DFT results

- Mg5 N2 Sb2 Sr1 [#139]: SCAN (remark: doubtful: the cell and its end members may not have kept one structure) E$_{mix}$ (ref. Sr$_{3}$NSb and Mg$_{3}$NSb, both Pm-3m) 80.08 meV per atom